DFT results

## K3AlO3 (C2/m), Pb substituting for Al, 1 in 4
PBEsol results
net μ_spin per cell: 1 μ_B
largest local magnetic moment (spin contribution): 0.221 μ_B

## KCuHfS3 (Cmcm), Nb substituting for Hf, 1 in 6
EV93 results
net μ_spin per cell: 0.999 μ_B
largest local magnetic moment (spin contribution): 0.721 μ_B

## Ga8Te3Se4S (P1), phosphorus dopant on a selenium site (site 3 of 4), 1 in 8
M06-SX results
remark: doubtful
net μ_spin per cell: 0.500 μ_B
largest local magnetic moment (spin contribution): 0.089 μ_B

## ordered Sc0.875Ga0.125N (C2/m), neutral scandium vacancy (site 4 of 4), 32-atom cell
r²SCAN+rVV10 results
remark: doubtful: the moment doesn't fit the electron count, so bands are partly filled on this k-mesh
net μ_spin per cell: 1.17 μ_B
largest local magnetic moment (spin contribution): 0.223 μ_B